- ordered MgSiAs0.5P1.5 (#5): DFT (LDA) (remark: doubtful: it includes the strain energy of another functional's geometry) MgSiP2–MgSiAs2 mixing energy (I-42d endmembers as reference) 2.116 meV/atom
- ordered MgSiAs1.5P0.5 (#5): DFT-HSE06 (remark: doubtful: it includes the strain energy of another functional's geometry) MgSiP2–MgSiAs2 mixing energy (I-42d endmembers as reference) 2.561 meV/atom
- MgSiAsP (I212121): SCAN+rVV10 (remark: doubtful: it includes the strain energy of another functional's geometry) MgSiP2–MgSiAs2 mixing energy (I-42d endmembers as reference) 5.094 meV/atom